Calculated properties

## Ca$_2$HgI$_4$ in R$\bar{3}$m, rhombohedral, atomically thin sheet, layer count 2
HSE06 results
theoretical bandgap energy: 3.91 eV

## Sc2S3 in R-3c, (10-10) surface, 7.4 Å film
EV93 results
theoretical bandgap energy: 1.99 eV
measured: bulk Sc2S3 (Fddd): band gap = 2.8 eV

## YScAg$_4$ in Cmmm, orthorhombic
HISS results
theoretical bandgap energy: 0.00 eV

## TlHF$_2$, (100) thin film, thickness t ≈ 9 Å (ordered-cell indices), Cl substitution at the outermost F sites
sX-LDA results
theoretical bandgap energy: 3.24 eV

## PtSn2 in P21/c, (010) surface, 6.6 Å film
HSE06 results
theoretical bandgap energy: 0.00 eV

## Cd$_2$Zn$_2$Hg$_2$S$_3$Se$_3$ in Cm, monoclinic
HSE06 results
theoretical bandgap energy: 1.32 eV

## RhGe$_4$ in P3$_1$21, trigonal, (10$\bar{1}$0) slab, thickness t = 14.3 Å
HISS results
theoretical bandgap energy: 0.00 eV
measured: bulk RhGe4 (hexagonal, P3121): band gap = 0 eV (a metal, no gap)

## TlSbF$_6$ in C2/m, monoclinic, (1 0 0) slab, thickness t = 3.8 Å
HSE12s results
theoretical bandgap energy: 6.09 eV

## TiPt$_2$ in Immm, orthorhombic, (0 1 0) slab, thickness t = 9.4 Å
r²SCAN+SOC results
theoretical bandgap energy: 0.00 eV

## V$_3$Mo$_2$Rh in P4/mmm, tetragonal
HSE06 results
theoretical bandgap energy: 0.00 eV

## MoIr, (110) thin film, ~10 Å thick ({100} of the parent cubic lattice), outermost Ir replaced by Cu
HSEsol results
theoretical bandgap energy: 0.00 eV

## InBiO$_2$ in P6$_3$/mmc, hexagonal, (10$\bar{1}$0) slab, thickness t = 11.6 Å
HISS results
theoretical bandgap energy: 0.00 eV

## AlIn$_7$ in P$\bar{6}$m2, hexagonal
r2SCAN results
theoretical bandgap energy: 0.00 eV

## NbMoS$_2$Se$_2$ in Cm, monoclinic
r²SCAN+D3(BJ) results
theoretical bandgap energy: 0.00 eV

## VMoSi, (10$\bar{1}$0) thin film, ca. 12 Å thick, in the ordered crystal's own setting
HSE06 results
theoretical bandgap energy: 0.00 eV

## Rb4OBr2 in I4/mmm
r2SCAN results
theoretical bandgap energy: 0.92 eV